{"compound": "InGaZnO4 in a low-density amorphous state at 5.24 g/cm³", "system": "O atom (bonded to 2 Ga and 1 Zn; 3.52 Å from the defect) at an O vacancy holding one H (charge -1; as H on metal; the missing O was bonded to 1 In and 2 Zn; nearest metals Zn at 1.9 Å, In at 2.4 Å, Zn at 2.8 Å, Ga at 3.2 Å and Ga at 3.4 Å)", "method": "r²SCAN", "remark": "such values missed their lab check; a learned potential made the glass; metals trap two of the electrons, and in HSE06 such forms are almost never as stable as charge +1", "¹⁷O quadrupole coupling constant (C_Q) [MHz]": 4.08, "quadrupolar asymmetry parameter ηQ": 0.56}